According to HSE06 hybrid DFT, a Si vacancy near the Si3N4/Si(001) interface (9.3 Å into the Si from interface 1, at a site bonded to 4 Si) (remark: one site in one model; one charge is only metastable; this method missed its lab check) has an energy level above the valence band of silicon for a vertical change of charge state from +2 to +1 of 0.05 eV, a structural relaxation energy after vertical charging, q = +2 to q = +1 of 0.17 eV, an energy level above the valence band of silicon for a vertical change of charge state from +1 to +2 of -0.31 eV, a structural relaxation energy after vertical charging, q = +1 to q = +2 of 0.19 eV and a ΔQ (+2/+1) of 2.1 amu^½ Å.
At the HSE06 hybrid DFT level, a Si vacancy near the Si2N2O/Si(001) interface (7.8 Å into the Si from interface 1, at a site bonded to 4 Si) (remark: one site in one model; one charge is only metastable; a nearby site is lower; a lower state of another sort isn't counted; this method missed its lab check) shows an energy level above the valence band of silicon for a vertical change of charge state from +2 to +1 of 0.10 eV, a structural relaxation energy after vertical charging, q = +2 to q = +1 of 0.19 eV, an energy level above the valence band of silicon for a vertical change of charge state from +1 to +2 of -0.29 eV, a structural relaxation energy after vertical charging, q = +1 to q = +2 of 0.20 eV and a ΔQ (+2/+1) of 2.1 amu^½ Å.
At the HSE06 hybrid DFT level, N vacancy close to the Si(001)/Si4O5N2 interface (1.7 Å into the amorphous Si4O5N2 from interface 1, at a site bonded to 3 Si) (remark: one site in one model; the carrier is trapped on other atoms nearby; its rebonding leaves an atom further out short of a bond; not converged with the cell's size; this method missed its lab check; includes rebonding) shows an energy level above the valence band of silicon for a vertical change of charge state from 0 to -1 of 1.27 eV, a structural relaxation energy after vertical charging, q = 0 to q = -1 of 0.42 eV and a ΔQ (0/-1) of 17.6 amu^½ Å.
At the HSE06 hybrid DFT level, a vacancy on the Si site near the interface of the HfO2/SiO2 layers on Si(110) (6.5 Å into the Si from interface 1, the upper (110) face of Si against SiO2, at a site bonded to 4 Si) (remark: one site in one model; a nearby site is lower; a lower state of another sort isn't counted; a broken-symmetry spin state; this method missed its lab check) shows an energy level above the valence band of silicon for a vertical change of charge state from +1 to 0 of 0.30 eV, a structural relaxation energy after vertical charging, q = +1 to q = 0 of 0.14 eV, an energy level above the valence band of silicon for a vertical change of charge state from 0 to +1 of 0.04 eV, a structural relaxation energy after vertical charging, q = 0 to q = +1 of 0.12 eV and a ΔQ (+1/0) of 1.7 amu^½ Å.